At the r2SCAN meta-GGA level, P_Si at the (114)[1-10] symmetric tilt grain boundary in C11b MoSi2 (one solute per 0.81 nm² of boundary area) (remark: not checked against measurements) shows a lowest segregation energy, referenced to a substitutional site in bulk MoSi2 (negative values favour segregation) of -0.44 eV.